According to HSEsol, Pt incorporated on the Ni sublattice in intermetallic YNi4Zn8 in C2/m (1 in every 8 substituted) has an average DOS within approximately ±0.4 eV of the Fermi level of 0.376 states/eV per atom.
According to r2SCAN meta-GGA, Ir2Ni8Zn in C2/m has an average DOS within approximately ±0.4 eV of the Fermi level of 1.438 states/eV per atom.
At the HSE06+D3(BJ) level, 1T-VS2 in P-3m1 shows an average DOS within approximately ±0.4 eV of the Fermi level of 0.101 states/eV per atom, a spin polarization near the Fermi level of 65.81 % and a maximum atom-resolved spin moment of 1.192 μB.
According to r2SCAN meta-GGA, Mo substituting for Nb in TiNbCN in I41md (1 in 8) has an average DOS within approximately ±0.4 eV of the Fermi level of 0.354 states/eV per atom.